Calculated properties

formula & symmetry & system & method & frequency of the lowest Γ-point optical mode (negative values denote imaginary frequencies) [cm⁻¹] \\
\hline
hcp Cd & #194 & +0.75% uniaxial deformation along [11-20] & DFT-PBE & 42.52 \\
monoclinic Cd4S2SeTe & #6 & - & PET-OMAD-S (machine-learned potential) & 25.90 \\
trigonal Se & P3221 & - & DFT-r2SCAN & 92.37 \\
hexagonal BrCl2Li3 & #187 & - & revPBE+D3(BJ) & 55.04 \\
rhombohedral AgS2Sb & #160 & - & DFT-PBEsol & 42.65 \\
trigonal C4MoSi3 & #156 & - & GFN1-xTB (tight binding) & 87.13 \\
rhombohedral BaINSr & #160 & - & DFT-PBE & 55.56 \\
trigonal Al2GaIn3N6 & #156 & - & PET-OMat-S (machine-learned potential) & 56.45 \\
trigonal GeSi & #156 & - & DFT (LDA) & 57.74 \\
rhombohedral CuGe2O6Zn & #146 & - & MACE-MPA-0 (machine-learned potential) & 120.8 \\
Cd3Hg3P4 & P-42m & - & PET-OMat-S (machine-learned potential) & -46.48 \\
monoclinic Bi4O4SeTe & #12 & - & MACE-MPA-0 (machine-learned potential) & 11.84 \\
trigonal AlAs4Ga3 & #156 & +3.6% uniaxial deformation along [0001] & DFT-r2SCAN & 56.53 \\
hexagonal CuNiS2 & #187 & - & MACE-MPA-0 (machine-learned potential) & -49.78 \\
HgCd3S2Te2 & P3m1 & - & Stillinger-Weber (force field) & 21.36 \\
C & Fd-3m & +1% biaxial strain in the (001) plane & AIREBO (force field) & 1575 \\
trigonal HgSSeZn & #156 & - & MACE-MPA-0 (machine-learned potential) & 37.43 \\
cubic SrTiO3 & Pm-3m & - & SevenNet-0 (machine-learned potential) & -105.6 \\
orthorhombic GeHfSiTa & #31 & - & PET-OMat-S (machine-learned potential) & 71.44 \\
orthorhombic CNTaW & #25 & - & DFT-PBEsol & 172.0 \\
trigonal Hf2N3V & #164 & - & PET-MAD-S 1.6 (machine-learned potential) & 99.64 \\
TaRuCo2 & P4/mmm & - & DFT-PBEsol & 141.0 \\
tetragonal O6PbSrTi2 & #99 & - & MACE-MPA-0+D3(BJ) (machine-learned potential) & -87.69 \\
In5Ga3Te8 & C2 & - & PET-OMAD-S (machine-learned potential) & 24.79 \\